DFT results

Formula, Symmetry, Case, Theory, Remark, Result
PbO₂, "Pnma, no. 62", -, GGA-PBEsol, -, mean density of states in a window of roughly ±0.4 eV centred on EF 0.578 states/eV per atom; relative energy vs. the Pnnm polymorph 38.62 meV/atom
Si4GeC3, P-43m, +1.6% biaxial strain in the (001) plane, r²SCAN, -, mean atomic volume 12.9 Å^3/atom
AlCuNiZr, "F-43m, no. 216", -, EAM (force field), -, elastic modulus C11 101.0 GPa; elastic modulus C12 105.2 GPa; elastic modulus C44 50.26 GPa
TiYSi, "P4/nmm, no. 129", -, OFR2, -, mean density of states in a window of roughly ±0.2 eV centred on EF 0.996 states/eV per atom
Sn₄Cu₂In, "R-3m, no. 166", -, r²SCAN+SOC, -, formation energy from the elements 0.07 eV/atom
In₃O₄I, "P4/mmm, no. 123", -, MACE-MPA-0 (machine-learned potential), -, lowest ω_opt(Γ) (< 0 if imaginary) -85.27 cm^-1
AlInAu₂Se₄, "I-4, no. 82", -, HSE, -, computed bandgap 0.49 eV
GaAl2P3, Immm, -, WC, -, mean density of states in a window of roughly ±0.2 eV centred on EF 0.434 states/eV per atom
MoCoNi2Al2, I4/mmm, -, EAM (force field), -, B0 101 GPa
Ge₃Si, "R3m, no. 160", "ε_biax = +2% in the (0001) plane, all other strains zero", evGW0@r²SCAN, -, computed bandgap 0.75 eV
BeRb₂Cs₂AsP, "R3m, no. 160", "ε_biax = +2.25% in the (0001) plane, all other strains zero", GGA-PBEsol, without LO-TO splitting, maximum zone-center phonon frequency (no LO-TO splitting) 802 cm^-1
PdMoTa₂, "Fm-3m, no. 225", -, PET-OMat-S (machine-learned potential), -, formation energy from the elements -0.11 eV/atom